Simulation summary

formula & space group & case & functional & result \\
\hline
alpha-lithium nitridoborate & - & at 15 GPa & SOGGA & lowest optical phonon frequency at Γ (imaginary shown as negative) 101.0 cm^-1 \\
KMgTlF4 & I4mm & - & r²SCAN & lowest optical phonon frequency at Γ (imaginary shown as negative) 64.60 cm^-1; ⟨ε$_∞$⟩ 2.604; direction-averaged n(0) 1.614; optical birefringence (extraordinary minus ordinary) -0.059 \\
Ga$_2$TaAsO$_8$ & Cmmm & -3.6% biaxial strain in the (010) plane & GGA-PBEsol & lowest optical phonon frequency at Γ (imaginary shown as negative) -118.2 cm^-1; ⟨ε$_∞$⟩ 4.737; direction-averaged n(0) 2.176 \\
gadolinium disilicate & C2/m & - & HSE06 & lowest optical phonon frequency at Γ (imaginary shown as negative) 78.11 cm^-1 \\